Computed values

[PBEsol] CdNaRbTe₂ (space group I-4m2): bulk modulus = 18 GPa
[MACE-MPA-0 (machine-learned potential)] AgSSeTl (space group I2₁2₁2₁): bulk modulus = 39 GPa
[r2SCAN] W2IrNi (space group P4/mmm): bulk modulus = 313 GPa
[PBEsol] GaGe₂Y (space group P4/mmm): bulk modulus = 81 GPa
[PBEsol] BiCs₃Nb₂O₉ (space group P-3m1): bulk modulus = 144 GPa
[PBEsol] Ge₄SSe₂Te (space group Cmmm): bulk modulus = 64 GPa
[PBEsol] ordered AlAs₀.₅Sb₀.₅ (space group Pmm2): bulk modulus = 61 GPa
[PBEsol] Ca₂CuPd₃ (space group R-3m): bulk modulus = 102 GPa